First-principles data

At the GGA-PBEsol level, the (100) surface of perovskite SrIrO3 (Pnma) (11.2 Å film) (remark: doubtful: the cells may differ in a second way, such as a distortion that only some of them made, so their differences needn't come from the stated change) shows a surface energy of 1.2 J/m2.

At the AM05 level, the (11-20) Ni2In3 surface (P-3m1) (4.4 Å film) (remark: doubtful: it includes the strain energy of another functional's geometry) shows a surface energy of 1.2 J/m2.

At the PBEsol+U level, the (11-20) Ti6NO2 surface (P-31m) (7.7 Å film) (remark: doubtful: it includes the strain energy of another functional's geometry) shows a surface energy of 2.8 J/m2.

At the r²SCAN level, the (101) surface of NiAuIn4 (P4/mmm) (7.3 Å film) shows a surface energy of 0.8 J/m2.

According to r²SCAN, the (110) MgAgSn surface (I4/mmm) (9.0 Å film) has a surface energy of 0.6 J/m2.

According to r²SCAN, the (110) surface of TaWCr2 (Fm-3m) (4.3 Å film) has a surface energy of 3.2 J/m2.

According to HSE, the (010) CuIn2Se3Cl surface (Cm) (6.1 Å film) has a surface energy of 0.4 J/m2.

According to GGA-PBEsol, the (100) U2Rh2In surface (P4/mbm) (7.5 Å film) has a surface energy of 1.8 J/m2.

According to BEEF-vdW, the (10-11) dititanium nitride surface (P-31m) (12.9 Å film) (remark: doubtful: it includes the strain energy of another functional's geometry) has a surface energy of 2.3 J/m2.

At the r2SCAN+D3(BJ)-ATM level, the (010) Y2ZnSn surface (P21/m) (8.4 Å film) shows a surface energy of 1.3 J/m2.

According to r2SCAN+SOC, the (10-10) MgYPd4Sn2 surface (R-3m) (4.0 Å film) (remark: doubtful: it includes the strain energy of another functional's geometry) has a surface energy of 1.2 J/m2.

According to HSE12s, the (10-10) Mg6Ir2Ag surface (P-3m1) (7.9 Å film) (remark: doubtful: it includes the strain energy of another functional's geometry) has a surface energy of 1.3 J/m2.

According to r²SCAN, the (001) Nb2B3 surface (Cmcm) (9.3 Å film) has a surface energy of 3.1 J/m2.

At the PET-OMat-S (machine-learned potential) level, the (100) Rb2NiH4 surface (I4/mmm) (8.8 Å film) shows a surface energy of 0.2 J/m2.

At the r²SCAN level, the (110) surface of GeTe2 (I-42d) (16.4 Å film) (remark: doubtful: it includes the strain energy of another functional's geometry) shows a surface energy of 0.4 J/m2.

At the r²SCAN level, the (001) titanium arsenide surface (P213) (10.0 Å film) shows a surface energy of 1.1 J/m2.